Computed values

Q: What does LDA give for BaNiZnF6 (space group P312)?
A: The E_form is -2.75 eV/atom.

Task: estimate the RPA@PBEsol result for tetragonal CoPdNi₂ (space group P4/mmm) (remark: doubtful: it includes the strain energy of another functional's geometry).
Answer: E_form 0.00 eV/atom

Q: What does TM give for rhombohedral Sc₂AsSe (space group R-3m)?
A: The E_form is -1.61 eV/atom.

Task: estimate the SCAN result for tetragonal HfZrMoGa (space group P4mm).
Answer: E_form -0.42 eV/atom

Task: estimate the r2SCAN+rVV10 result for trigonal PdIr₂Si₂ (space group P-3m1).
Answer: E_form -0.57 eV/atom

Q: What does rSCAN give for orthorhombic Ge₃SeTe₂ (space group Immm) (remark: doubtful: it includes the strain energy of another functional's geometry)?
A: The E_form is -0.02 eV/atom.

Q: What does PBEsol+D3(BJ) give for orthorhombic Ga₂Al₂N₃P (space group Cmm2) (remark: doubtful: it includes the strain energy of another functional's geometry)?
A: The E_form is -0.66 eV/atom.

Q: What does PBEsol give for Ga2Al2S2Te3Se (space group P1)?
A: The E_form is -0.54 eV/atom.

Q: What does RPA@r2SCAN give for Zr2Nb2CN (space group P3m1)?
A: The E_form is -0.83 eV/atom.

Task: estimate the r2SCAN result for orthorhombic Y₂ScIn₂ (space group Immm).
Answer: E_form -0.51 eV/atom

Q: What does MS0 give for monoclinic Cs₂Rb₃LiF₆ (space group C2) (remark: doubtful: it includes the strain energy of another functional's geometry)?
A: The E_form is -2.65 eV/atom.

Q: What does MS2 give for MgZrIrCu (space group F-43m) (remark: doubtful: it includes the strain energy of another functional's geometry)?
A: The E_form is -0.42 eV/atom.

Q: What does MS0 give for cubic Sc₂AlGa (space group Fm-3m)?
A: The E_form is -0.51 eV/atom.

Q: What does PET-OMat-S (machine-learned potential) give for tetragonal Ga₅As₄Sb (space group I-4)?
A: The E_form is -0.28 eV/atom.

Q: What does r2SCAN give for tetragonal MnFeAl (space group P4/nmm) (remark: doubtful: it relaxed to a cell whose proportions differ from the given one's by over 8%)?
A: The E_form is -0.10 eV/atom.

Task: estimate the r2SCAN result for monoclinic Rb₂InAlS₄ (space group P2/m).
Answer: E_form -1.21 eV/atom